Within Stillinger-Weber (force field), rhombohedral Zn<sub>3</sub>Hg<sub>2</sub>S<sub>5</sub> (No. 160) is found to have a G<sub>H</sub> of 27.79 GPa, a polycrystalline Young's modulus (Hill) of 75.35 GPa, a second-order elastic constant C<sub>11</sub> of 131.2 GPa, a second-order elastic constant C<sub>12</sub> of 67.84 GPa, a second-order elastic constant C<sub>13</sub> of 64.28 GPa and a second-order elastic constant C<sub>33</sub> of 128.5 GPa. Within PET-MAD-S 1.6+D3(BJ) (machine-learned potential), RbIrS2 (R-3m) is found to have a G<sub>H</sub> of 43.97 GPa, a polycrystalline Young's modulus (Hill) of 111.4 GPa, a second-order elastic constant C<sub>11</sub> of 171.9 GPa, a second-order elastic constant C<sub>12</sub> of 53.40 GPa, a second-order elastic constant C<sub>13</sub> of 49.39 GPa and a second-order elastic constant C<sub>33</sub> of 96.72 GPa.